Simulation summary

With r2SCAN+rVV10, we obtain for the reaction O-H* + HfCl4 → O-HfCl3* + HCl at a full inhibitor layer of acetic acid (bound by AcOH + OH* → C2H3O2* + H2O; 5.4 per nm²), less one molecule per cell, on non-crystalline Al2O3 with 7.2 surface OH groups per square nanometer (1.11 nm² cell) (remark: one patch of a glass that a learned potential made; the reference layer relaxed to a lower form; the slab has a lower form) a d(H–Cl) of the reacting pair at the TS of 1.42 Å, a d(Hf–O) of the reacting pair at the TS of 2.16 Å, a d(O–H) of the reacting pair at the TS of 1.52 Å and a d(Hf–Cl) of the reacting pair at the TS of 2.58 Å.